Computed values

With r2SCAN, we obtain for the point defect Al$_{\mathrm{Zn}}$ in Cr$_{4}$ZnC$_{2}$P (space group P$\bar{6}$m2, #187) (1 in 4) (remark: doubtful) a density of states within about 0.4 eV of the Fermi energy of 0.629 states/eV per atom, a degree of spin polarisation around E$_{F}$ of 33.94 %, a net μ$_{spin}$ per cell of 12.83 μB and a maximum atom-resolved spin moment of 1.965 μB.
With SevenNet-0 (machine-learned potential), we obtain for the (010) surface plane of TiW$_{3}$ (space group Immm, #71) (4.4 Å film) a γ$_{surf}$ of 2.77 J m⁻².